Formula; Space group; Case; Functional; Cell volume per atom [Å^3/atom]
MAX-phase GaNb₂C; -; uniaxially strained by +1% along [0001]; PET-OMAD-S (machine-learned potential); 14.2
AgPdPt₂Mg₄; R3̄m, no. 166; -; DFT (PBEsol); 15.9